Calculated properties

| Formula | Space group | System | Method | Remark | Result |
|---|---|---|---|---|---|
| reaction AlH3(N(CH3)3)* → AlH2(N(CH3)3)* + H* on Al/Ni-terminated NiAl(110) precovered with 2.1 PF3 per nm² | - | slab area 0.94 × 10⁻¹⁴ cm² per cell | rev-vdW-DF2 | this method missed its lab check on clean surfaces' barriers | activation energy (Ea) relative to the adsorbed reactant state 0.07 eV; TS energy vs. gas-phase reactant -2.05 eV; transition-state destabilisation relative to the clean surface, both energies referenced to the gas (positive = less stable) -0.20 eV |
| Mo/O/Mo sandwich with bcc (001) leads and an O coverage of 45.3 atoms/nm² | - | stack given from the bottom upwards, close-packed rows aligned | LDA + Landauer transport | the same calculation in r2SCAN missed its lab check on sharp joins of pure metals; an idealized interface; its magnetic state is unsure; a lower structure may exist | specific resistance 9.10 fΩ m²; mean electron reflection probability 92.1 %; conductance per area from the Landauer formula 0.1012 ×10¹⁵ S/m² |
| reaction Rh(MeCp)(chd)* → Rh(MeCp)* + chd* on Rh(100) | - | chd: 1,3-cyclohexadiene | r2SCAN+rVV10//rev-vdW-DF2 | the same calculation in rev-vdW-DF2 missed its lab check; an adsorbed state has a lower form, perhaps behind a barrier; the path may rise further; only an estimate, as no saddle converged | activation energy (Ea) relative to the adsorbed reactant state 0.47 eV |
| h-BN | P63/mmc | Al on B's site next to B on N's site, at the measured lattice, charge +3, spin 1/2, about Cs symmetry, nucleus: B with 3 N at 1.42 to 1.51 Å, 2.55 Å from the atom with the most spin, mean of 2 alike | r2SCAN on HSE06 geometries | - | ¹¹B nuclear quadrupole coupling eQV_zz/h 3.69 MHz; N↑ − N↓ in the atom's Voronoi cell 0.015 electrons |
| protonolysis reaction Al(CH₃)₂Cl + (CH₃)₃CNH₂ → Al((CH₃)₃CNH)(CH₃)₂ + HCl in the gas phase | - | - | collision-limit rate theory on PBE0-D3(BJ)//ωB97X-D3(BJ) | the same calculation in ωB97M-V missed its lab check on rates; no saddle was found, and the real rate may be far lower | base-10 logarithm of an upper limit to the limiting high-pressure rate constant k∞ in cm³ molecule⁻¹ s⁻¹ at 100 °C -22.3; base-10 logarithm of an upper limit to the limiting high-pressure rate constant k∞ in cm³ molecule⁻¹ s⁻¹ at 200 °C -20.0; base-10 logarithm of an upper limit to the limiting high-pressure rate constant k∞ in cm³ molecule⁻¹ s⁻¹ at 300 °C -18.4; base-10 logarithm of an upper limit to the limiting high-pressure rate constant k∞ in cm³ molecule⁻¹ s⁻¹ at 400 °C -17.3 |
| Cl transfer to the surface (MoCl₅* → MoCl₄* + Cl*) on the Si-terminated Mo₃Si(110) slab with a preadsorbed Mo layer of 17.7 atoms nm⁻² | - | slab area 1.35 × 10⁻¹⁴ cm² per cell | harmonic transition-state theory on RPBE//rev-vdW-DF2 | an adsorbed state may be short-lived; it may split as it lands; may be too fast, as any rise to the separated fragments isn't counted; a reactant or product has no intact minimum; further bonds break past the saddle | log10(k1/s⁻¹), forward step, T = 200 °C 12.3; log10(k1/s⁻¹), forward step, T = 300 °C 12.4; log10(k1/s⁻¹), forward step, T = 400 °C 12.5 |
| amorphous Ga-Zn oxide (Ga:Zn = 2:1) | - | O atom (bonded to 1 Ga and 2 Zn; 2.39 Å from the defect) at interstitial H (charge -1; as H on metal; nearest metals Ga at 1.7 Å, Ga at 1.8 Å, Zn at 2.7 Å, Zn at 3.0 Å and Ga at 3.1 Å) | r²SCAN | not checked against measurements; a learned potential made the glass; usually not the lowest form at this charge; without the cell's charged background, about 0.2 eV higher per unit of positive charge; with the core hole its sign may differ | initial-state O 1s core-level shift (CLS) from the mean O binding energy in the defect-free film -0.63 eV; initial-state oxygen 1s core-electron binding energy minus that of the same atom without the defect -0.48 eV |
| perovskite SrZrO₃ with 1 La and 1 Li both substituting for Sr per 8 formula units | - | most favorable arrangement found, cell and ions relaxed, space group Pm, pseudo-cubic axes with a ≤ b ≤ c, monodomain fixed-strain response at 0 K | GGA-PBEsol | the same calculation in r2SCAN+rVV10 missed its lab check; the cell is polar, so this may be a frozen ferroelectric's response | isotropic average of the static dielectric tensor 36.0; a-axis static dielectric constant 42.1; static permittivity εb 33.9; static permittivity parallel to the c axis 31.9 |
| GaP | - | Ga(P) center, charge -2, atom: P with 4 Ga at 2.33 to 2.39 Å, 3.9 Å from the defect | HSE06 ΔSCF on r2SCAN geometries | such values missed their lab check, which had only other elements; one k-point can split like atoms by about 0.3 eV | P 2p XPS chemical shift relative to the defect-free host -0.68 eV |
| Hf(NMe2)4 adsorbed on Pt(111), with a quarter layer of O in fcc hollows (2×2) | - | molecularly adsorbed at 0.94 per nm² | vdW-DF2 | not checked against measurements; partly dissociated, with a bond stretched by over 18%; at best metastable, as a reacted form is lower in r2SCAN+rVV10; a bond of the surface opens | adsorption energy, defined as E(adsorbate/surface) − E(surface) − E(free adsorbate) -2.12 eV |
| reaction of TiFI₃ with HF to form TiF₂I₂ and HI in the gas phase | - | - | PBE0-D3(BJ)//ωB97X-D3(BJ) | the same calculation in ωB97M-V missed its lab check on activation energies | ΔH‡ (298 K, singlet path, vs. separated reactants) 27.1 kJ mol⁻¹ |
| rutile SnO2 | P42/mnm | In on Sn's site next to Sb on Sn's site, in its lowest form at each charge | DD-r2SCAN | not checked against measurements | minimum principal component of the elastic dipole tensor for q = 0 (positive = expansive) 1.4 eV; second-largest principal component of the elastic dipole tensor for charge state 0 (positive if the defect expands the lattice) 1.6 eV; elastic dipole tensor, max. principal value (q = 0, > 0 for expansion) 2.3 eV |
| clean Cu(110) | - | ordered monolayer of the carboxylic acid C7H6O2 (R-COOH → RCOO* + ½ H2, R = phenyl), 2-molecule cell, 4.46 molecules/nm² | rev-vdW-DF2 | this kind of calculation missed its lab check | monolayer thickness d between the uppermost atoms of the uncoated substrate and of the molecules, neglecting H 6.5 Å |
| GeTe | R3m | polar rhombohedral structure, in biaxial tension in (10-10), equal strains in the plane, free along its normal | r²SCAN | past the first instability in r2SCAN | average biaxial true stress at 6% equibiaxial strain 2.52 GPa; average biaxial true stress at 8% equibiaxial strain 2.97 GPa; average biaxial true stress at 10% equibiaxial strain 3.31 GPa; average biaxial true stress at 12% equibiaxial strain 3.54 GPa; average biaxial true stress at 14% equibiaxial strain 3.68 GPa; average biaxial true stress at 16% equibiaxial strain 3.78 GPa |
| hydroxylated monoclinic HfO₂(-111) with terminal and bridging OH densities of 2.3 and 2.3 nm⁻² respectively | - | band of the antisymmetric Hf-O stretch of O bonded to three Hf and Si (one mode per cell) at the reacting site after the step O-H* + SiH3(NSi2H6) → O-SiH3* + disilazane, computational cell 1.3 nm² in area | GGA-PBEsol | such values missed their lab check in r2SCAN+rVV10; the product may have lower forms; less sure, as it couples to atoms that were held | harmonic vibrational wavenumber ν̃ 475 cm⁻¹ |
| an extra Ta atom in amorphous Si2N2O | - | charge 0, mean over cells' lowest sites | DD-PBE0 on r2SCAN geometries | not checked against measurements; a learned potential made the glass; the guest binds to a flaw of the glass in some cells | solution energy referenced to the isolated Ta atom -5.52 eV |
| Si(110) surface with each topmost Si atom bonded to one H atom | - | etch step (*Si)(*SiH)2Si• + COF2(g) → (*Si)(*SiH)2SiF + COF(g) (the dangling bond taking F from COF2), simulation box with 1.25 nm² in-plane area | r2SCAN+rVV10 | this method missed its lab check on barriers; semilocal DFT tends to lower or remove radicals' barriers | forward barrier from the adsorbed state 1.11 eV; transition-state energy relative to the separated reactants 0.91 eV; ΔE‡_rev (adsorbed products → TS) 1.61 eV; overall activation energy (maximum energy rise from any state to any later state, desorption included) 1.11 eV |
| a 4-atom Mg cluster on bare C54-TiSi2(001) | - | unreacted with the surface | RPBE | the same calculation in r2SCAN+rVV10 missed its lab check; rests on an intact structure that is metastable against reacting with the surface; the thin slab distorts; the surface is metastable, as it has a lower form | total energy difference, heaped or upright configuration minus flat-lying configuration 0.73 eV |
| amorphous In-Ga-Zn oxide (In:Ga:Zn = 3:1:2) | - | In atom (bonded to 6 O; to 5 O without the defect; 3.88 Å from the defect) at an O vacancy (charge 0; the missing O was bonded to 4 In; nearest metals In at 2.0 Å, In at 2.1 Å, In at 2.2 Å, In at 2.6 Å and Ga at 3.5 Å) | r²SCAN | such values missed their lab check, which had only other elements; a learned potential made the glass; includes a lasting rearrangement of the glass | QCC C_Q for In-115 -182 MHz; ηQ 0.89 |
| (101) surface of α-cristobalite SiO₂ with 4.9 Q³ silanols per nm² | - | reaction Zn-O-H* + Sn(NMe2)4 → Zn-O-Sn(NMe2)3* + HNMe2 (next cycle's ligand exchange; following O-H* + ZnMe2 → O-ZnMe* + CH4 and then O-ZnMe* + H2O → O-Zn(OH)* + CH4; the grafted Zn is bonded to one O and one OH of the surface), simulation box cross-sectional area: 1.63 nm2 | RPBE//r2SCAN+rVV10 | r2SCAN+rVV10 missed its lab check on barriers; the barrier may be largely the molecule's release from another site | forward barrier from the adsorbed state 0.14 eV; transition-state energy relative to the separated reactants -0.06 eV; ΔE‡_rev (adsorbed products → TS) 0.52 eV; overall activation energy (maximum energy increase from any state to any later state, including desorption) 0.14 eV |
| 4H-SiC | - | (Hᵢ + Ge(Si)) complex, k configuration on the Si sublattice, M(q = 0) = 1 μ_B, M(q = -1) = 0 μ_B | HISS | one charge is never the lowest (negative U); the pair isn't bound at some charges | offset ΔQ of the potential energy curve minima for charge states 0 and -1 1.15 amu^½ Å; max. atomic displacement, 0/-1 0.20 Å |
| gaseous MoO2(OMe) | - | name: methoxodioxomolybdenum | G0W0@ωB97X-D3(BJ)//ωB97X-D3(BJ) | not checked against measurements | ionization energy of occupied level 13, counted from the highest, degenerate levels grouped 28.0 eV; ionization energy of occupied level 14, counted from the highest, degenerate levels grouped 28.4 eV; ionization energy of occupied level 15, counted from the highest, degenerate levels grouped 31.4 eV |
| dissociation of adsorbed NHN into adsorbed N₂ and H on Ir(100) | - | - | r2SCAN+rVV10//rev-vdW-DF2 | the same calculation in rev-vdW-DF2 missed its lab check | activation energy (Ea) relative to the adsorbed reactant state 0.98 eV |
| InSb (F-43m) with Ge on 1.56% of the In sites (2.3×10²⁰ cm⁻³) | - | periodic array of neutral dopants, at the undoped r2SCAN+rVV10 lattice, no spin-orbit coupling | r²SCAN | not checked against measurements | theoretical undoped host band gap 0.112 eV |